Computed values

Crystal	Space group	Case	Theory	Result
Y2Ni2Ir5	R-3m	193Ir Mössbauer spectrum	r²SCAN	site-averaged isomer shift δIS (rel. to Ir metal) 1.24 mm/s
intermetallic SrGa2Al2	No. 139	-	r²SCAN	Fermi-level DOS projected onto Sr 4d orbitals (per eV per Sr atom) 0.22; Fermi-level DOS projected onto Ga 4s orbitals (per eV per Ga atom) 0.071; Fermi-level DOS projected onto Ga 4p orbitals (per eV per Ga atom) 0.22; Fermi-level DOS projected onto Al 3p orbitals (per eV per Al atom) 0.15
intermetallic Rh5PtGa6	No. 71	-	r²SCAN	mean imaginary dielectric constant ε₂ due to interband transitions at wavelengths of 800 to 2500 nm 14
copper cobalt oxide Cu2CoO4	No. 227	-	r2SCAN+U	heat of formation -0.8 eV per atom